First-principles data

Interstitial Si in diamond cubic Si [Fd-3m] (charge 0, Cs but nearly C2v symmetry, atom: the defect's Si, with 6 Si as neighbours) was studied in RPBE at r²SCAN's lattice (remark: the structure may be metastable in r2SCAN), where its single-atom (Einstein) wavenumber (stiffest axis, with all other atoms held, 64-site cell, one k-point) equals 367 cm-1. The (H_i–H_i) defect complex in orthorhombic hafnia [Pca2_1, orthorhombic] (charge 0, C1 symmetry, atom: one of the defect's two H, with 1 H and 3 Hf as neighbours) was studied in r²SCAN, where its single-atom (Einstein) wavenumber (stiffest axis, with all other atoms held) equals 3015 cm-1, its single-atom (Einstein) wavenumber (middle axis, with all other atoms held) equals 924 cm-1 and its single-atom (Einstein) wavenumber (softest axis, with all other atoms held) equals 591 cm-1. The (B_C–Si_C) defect complex in 4H-silicon carbide (4H polytype, charge +1, C1 symmetry, atom: the defect's B, with 4 Si as neighbours) was studied in RPBE at r²SCAN's lattice, where its single-atom (Einstein) wavenumber (stiffest axis, with all other atoms held) equals 790 cm-1. Within r²SCAN, the (C_Si–Mg_Si) defect complex in β-silicon nitride [P6_3/m, hexagonal] (charge -1, C1 symmetry, atom: the defect's C, with 3 N as neighbours) (remark: further local modes may be missing) is found to have a single-atom (Einstein) wavenumber (stiffest axis, with all other atoms held) of 1197 cm-1, a single-atom (Einstein) wavenumber (middle axis, with all other atoms held) of 1017 cm-1 and a single-atom (Einstein) wavenumber (softest axis, with all other atoms held) of 636 cm-1. The (H_i–H_i) defect complex in rutile titanium dioxide [P4_2/mnm, tetragonal] (charge +2, C1 symmetry, atom: the other of the defect's two H, with 1 O and 1 Ti as neighbours) was studied in r²SCAN (remark: the perfect host has unstable modes in r2SCAN), where its single-atom (Einstein) wavenumber (stiffest axis, with all other atoms held) equals 3411 cm-1, its single-atom (Einstein) wavenumber (middle axis, with all other atoms held) equals 1046 cm-1 and its single-atom (Einstein) wavenumber (softest axis, with all other atoms held) equals 733 cm-1. Within r²SCAN, the (B_Al–O_N) defect complex in wurtzite aluminum nitride [P6_3mc, hexagonal] (charge +1, Cs symmetry, atom: the defect's B, with 3 N as neighbours) is found to have a single-atom (Einstein) wavenumber (stiffest axis, with all other atoms held) of 812 cm-1, a single-atom (Einstein) wavenumber (middle axis, with all other atoms held) of 808 cm-1 and a single-atom (Einstein) wavenumber (softest axis, with all other atoms held) of 651 cm-1. Within RPBE at r²SCAN's lattice, F_i in α-quartz silica (charge 0, C1 symmetry, atom: the defect's F, with 1 Si as neighbours) is found to have a single-atom (Einstein) wavenumber (stiffest axis, with all other atoms held) of 557 cm-1. N_O in bixbyite indium(III) oxide [Ia-3, cubic] (charge +2, C1 symmetry, atom: the defect's N, with 1 O and 3 In as neighbours) was studied in r²SCAN, where its single-atom (Einstein) wavenumber (stiffest axis, with all other atoms held) equals 718 cm-1, its single-atom (Einstein) wavenumber (middle axis, with all other atoms held) equals 402 cm-1 and its single-atom (Einstein) wavenumber (softest axis, with all other atoms held) equals 395 cm-1.